First-principles data

- hexagonal HfZrCTe (No. 186): r2SCAN density of states within about 0.4 eV of the Fermi level 0.251 states/eV per atom